formula, symmetry, system, method, red-green coordinate a* minus yellow-blue coordinate b*
orthorhombic ScTiN, No. 26, -, r2SCAN meta-GGA, -2.9
orthorhombic Er3RuC4, No. 71, -, r2SCAN meta-GGA, 8.1
orthorhombic dihafnium sulfide, No. 58, -, r2SCAN meta-GGA, -1.6
Mn6Fe7, R-3m, -, r2SCAN meta-GGA, -3.6
orthorhombic HfNb3C4, No. 65, -, r2SCAN meta-GGA, 2.2
Hf2Se, Pnnm, -, r2SCAN meta-GGA, -2.0
cubic V7W, No. 229, -, r2SCAN meta-GGA, -4.8
Fe7Ga, I4/mmm, -, r2SCAN meta-GGA, -0.4
monoclinic Sc7Ga2Te2, No. 12, "wavelength: 633, thickness: 10", DFT (PBEsol), -2.9
orthorhombic Sc3IrO, No. 63, -, r2SCAN meta-GGA, -8.8
monoclinic Ac3SnSe2, No. 15, -, r2SCAN+rVV10, 0.8
cubic NpBi3, No. 221, -, r2SCAN meta-GGA, -2.7
VFeAs2, Pmc21, -, r2SCAN meta-GGA, -6.0
rhombohedral ZrNbN2, No. 166, -, r2SCAN meta-GGA, -4.9
orthorhombic Au4InSb3, No. 65, -, r2SCAN+rVV10, 1.7
orthorhombic Ho2HgPb3, No. 65, -, r2SCAN meta-GGA, -2.5
CoAl6, Cmcm, -, r2SCAN meta-GGA, -3.2
rhombohedral La4IrSe3, No. 166, -, r2SCAN+rVV10, 4.1
tetragonal La4Ge2Bi, No. 122, -, r2SCAN meta-GGA, 2.1
orthorhombic Zr3Bi2Sb, No. 63, -, r2SCAN+rVV10, -3.2
hexagonal Zr4SiC3, No. 194, -, r2SCAN meta-GGA, -1.9